Compound  Symmetry  Case  Method  Remark  Result
wurtzite GaN co-doped with Ca (4.17% of cation sites) and Sn (4.17% of cation sites)  -  zero stress, one Ga44Ca2Sn2N48 special quasirandom structure (SQS)  r2SCAN+rVV10  -  volume per cation site 23.33 Å³; c/a ratio 1.624; mean internal parameter u 0.3776
clean Cu(111)  -  C atom (bonded to 3 H and N; one of 8 alike) of intact adsorbed Sn(NMe2)4, adsorbed at an areal density of 0.67/nm²  r2SCAN ΔSCF on r2SCAN+rVV10 geometries  not checked against measurements; partly dissociated, with a bond stretched by over 18%; at best metastable, as a reacted form is lower  initial-state part of the C 1s shift (relative to C bonded to 3 H and N in gaseous Sn(NMe2)4, after adding the adsorbate-free surface's work function) 0.62 eV
NbC  Fm-3m  Bi migration by the vacancy mechanism, on Nb's site, paired with a vacancy of Nb  r2SCAN meta-GGA  not checked against measurements; the host rearranges differently round the pair and the lone vacancy  solute-vacancy binding energy (positive if they attract) 0.04 eV
HMe-amd adsorbed on Ni/Si-terminated NiSi(010) (axes b < a < c)  -  HMe-amd: N,N'-dimethylacetamidine  rev-vdW-DF2  this method missed its lab check  adsorption energy (negative if bound) -2.33 eV; formation energy (against CH4(g), NH3(g) and H2(g)) 2.22 eV